Formula, Space group, System, Functional, γ_surf [J m⁻²]
Hg1 Ni2 Tm6(1 0 1), "Immm, #71", NSP calculation, r2SCAN, 1.2